First-principles data

trigonal BaIrSiO₆ in #149, under +6.75% shear between [0001] and [11-20]
functional: hybrid DFT (HSE06)
largest local spin magnetic moment μ_spin: 1.581 μ_B

cubic K₂CoF₆ in #225
functional: DFT (r2SCAN)
largest local spin magnetic moment μ_spin: 3.456 μ_B

Fe4Co4PtNi in Amm2, at 15 GPa
functional: DFT (PBEsol)
largest local spin magnetic moment μ_spin: 2.441 μ_B

MnCoSn2 in P6/mmm, spins parallel
functional: v2-sregTM
largest local spin magnetic moment μ_spin: 2.217 μ_B